Simulation summary

HSE06 on r2SCAN+rVV10 geometries predicts that a bilayer of GaSe-type Ga2SSe (Se-Ga-Ga-S from the bottom) on ZrS2 in AbC BaaB stacking (registry given bottom first, anions in caps, strained to a shared lattice constant a) (remark: not checked against measurements) has a calculated bandgap of 1.23 eV.
HSE06 on r2SCAN+rVV10 geometries gives wurtzite-structure AlN containing 12.5 at.% lithium and 12.5 at.% phosphorus relative to total cations (fully relaxed, single Al36Li6P6N48 SQS) (remark: this method missed its lab check) a calculated bandgap (counting any defect levels) of 1.83 eV.
PBEsol gives Ca/Nb co-substituted Pca2₁ HfO2 (Ca on 6.25% of cation sites, Nb on 12.5% of cation sites) (fully relaxed, single Hf26Nb4Ca2O64 SQS) (remark: not checked against measurements) a calculated bandgap (counting any defect levels) of 3.05 eV.
r2SCAN+rVV10 gives ZrO2 in the antipolar Pbca phase with Mg substituting on 3.12% of cation sites and O-site vacancies on 1.56% (compensating) plus 3.12% (uncompensated) of O sites (fully relaxed, single Zr31MgO61 SQS) (remark: not checked against measurements) a calculated bandgap (counting any defect levels) of 1.64 eV.